At the DFT-LDA level, BiSbSe2Te (space group R3m, No. 160) (remark: doubtful: the gap is so narrow that the bands may be inverted) shows an electron effective mass m* of 0.10 m_0. According to PET-OMAD-S (machine-learned potential), Sn2Pt2S7Se (space group Cm, No. 8) has a lowest zone-center optical phonon frequency (negative if imaginary) of 66.04 1/cm. According to DFT (PBEsol), SnGe2Te3 (space group P3m1, No. 156) has a formation energy per atom of -0.2 eV atom⁻¹. At the PET-OMat-S (machine-learned potential) level, Zn6P3As (space group R-3m, No. 166) shows a lowest zone-center optical phonon frequency (negative if imaginary) of -67.58 1/cm.